Simulation summary

α-quartz SiO2 [P3221], Zr on Si's site next to interstitial F, charge 0, spin 1/2, about C1 symmetry, nucleus: Si with 4 O at 1.60 to 1.62 Å, 4.58 Å from the atom with the most spin by HSE (remark: the isotropic part lacks core polarization) → ²⁹Si HFC Axx (principal value of smallest magnitude) 0.28 MHz, intermediate-magnitude principal value of the ²⁹Si hyperfine tensor 1.07 MHz, ²⁹Si HF tensor principal value Aii (largest in magnitude) 1.08 MHz
Al/Al(111), single adatom at an A-type step with alternating Al and In edge atoms by RPBE (remark: the same calculation in r2SCAN+rVV10 missed its lab check on metal adatoms; the adatom is metastable, as it's lower once it enters or rearranges the surface; the added element's arrangement is assumed) → ΔE_ads at the bottom of the step, from the free atom (negative for exothermic adsorption) -2.865 eV
polar orthorhombic (Pca21) Hf0.5Zr0.5O2 with La on 12.5% of the cation sites and W on 6.25% of the cation sites, stress-free, one quasi-random Hf13Zr13La4W2O64 cell, uniform polarization reversal through the tetragonal structure by GGA-PBEsol (remark: not checked against measurements) → activation barrier for ferroelectric switching 11.8 meV per formula unit, reaction energy of polarization switching, E_final − E_initial, without dopant rearrangement -4.0 meV per formula unit, half the switched polarization along c 40.5 μC/cm2
hafnon (hafnium orthosilicate), Va_Hf-Va_O pair, charge 0, atom: O with 1 O at 1.49 Å, 1 Si at 1.71 Å and 1 Hf at 2.37 Å, 2.3 Å from the defect by r2SCAN ΔSCF (remark: such values missed their lab check; less sure, as charge may have moved towards the hole) → ΔEB(O 1s) relative to the perfect crystal 2.17 eV, ΔEB(O 1s) due to final-state effects (vs. the pristine host) -0.28 eV
4H-silicon carbide, vanadium incorporated on the Si sublattice complexed with a H interstitial defect, lowest formation energy configuration for each q by HSE (remark: not checked against measurements) → (+2/+1) double donor level above the valence band 0.66 eV, dε(+2/+1)/dP, referenced to the VBM 4 meV/GPa, pressure coefficient of the (+2/+1) transition level relative to the conduction band, as depth below the CBM -1 meV/GPa
the reaction Co(cyclo[CCHCHCHCH])* → Co* + cyclo[CCHCHCHCH]* on Co/Si-terminated CoSi2(110) by harmonic transition-state theory on r2SCAN+rVV10//rev-vdW-DF2 (remark: the same calculation in rev-vdW-DF2 missed its lab check on barriers; the saddle has no imaginary mode on a rigid slab) → log10 k_fwd (s⁻¹) at 200 °C 5.9, log10 k_fwd (s⁻¹) at 300 °C 7.1, log10 k_fwd (s⁻¹) at 400 °C 8.0, log10 of the reverse rate constant in s⁻¹ at 300 °C, per site at unit coverages 4.3
Hf2Si2O5N2 in the amorphous state, reaction Si-N + HBr → Si-Br + H-N of one molecule with one Si-N bond, single representative site, d(Si–N) = 1.72 Å, attacked Si coordination: 2 O + 2 N, leaving N coordination: 3 Si, ∠Si–N–Si = 109° and 128° to the breaking bond by r2SCAN+rVV10 (remark: this method missed its lab check on reaction energies; a learned potential made the glass; other bonds change too; the search is unsure in glasses with a metal; the molecule splits at another bond first; the attacked bond doesn't fully break) → reaction energy ΔE referenced to the isolated molecule and the bare glass, negative if favorable 1.15 eV
wurtzite-type GaN with zinc substituted on 6.25% and tungsten on 2.08% of the cation sites, σ = 0, Ga44Zn3WN48 SQS (one configuration), homogeneous P reversal, wurtzite → h-BN-like → inverted wurtzite by LDA (remark: the same calculation in r2SCAN+rVV10 missed its lab check; real films switch at far lower fields) → intrinsic coercive field from the maximum slope of the switching path, forward 35.5 MV/cm, intrinsic coercive field from the maximum slope of the switching path, backward 36.6 MV/cm